- hexagonal tantalum disilicide (TaSi2) (space group P6_222), In diffusion by exchange with a vacancy, substitutional on the Si site, paired with V_Si: optB86b-vdW on r2SCAN geometries (remark: the same calculation in r2SCAN missed its lab check) activation energy of diffusion at a fixed vacancy concentration 0.67 eV
- hexagonal molybdenum monocarbide (MoC) (space group P-6m2), Os diffusion by exchange with a vacancy, substitutional on the Mo site, paired with V_Mo: PBEsol on r2SCAN geometries (remark: the same calculation in r2SCAN missed its lab check) activation energy of diffusion at a fixed vacancy concentration 3.27 eV
- orthorhombic titanium monosilicide (TiSi) (space group Pnma), Mn diffusion by exchange with a vacancy, on the Ti site, paired with a V_Ti, axes b < c < a: RPBE on r2SCAN geometries (remark: the same calculation in r2SCAN missed its lab check) activation energy of diffusion at a fixed vacancy concentration 2.74 eV
- hexagonal vanadium aluminium carbide (V2AlC) (space group P6_3/mmc), Sc diffusion by exchange with a vacancy, substitutional on the Al site, paired with V_Al: optB86b-vdW on r2SCAN geometries (remark: the same calculation in r2SCAN missed its lab check; an upper bound) activation energy of diffusion at a fixed vacancy concentration 0.85 eV
- trigonal Ni2Al3 (space group P-3m1), Cu diffusion by exchange with a vacancy, substitutional on the Al site, paired with V_Al: optB86b-vdW on r2SCAN geometries (remark: the same calculation in r2SCAN missed its lab check) activation energy of diffusion at a fixed vacancy concentration 0.96 eV
- trigonal niobium subnitride (Nb2N) (space group P-31m), Y diffusion by exchange with a vacancy, substitutional on the Nb site, paired with V_Nb: optB86b-vdW on r2SCAN geometries (remark: the same calculation in r2SCAN missed its lab check) activation energy of diffusion at a fixed vacancy concentration 3.20 eV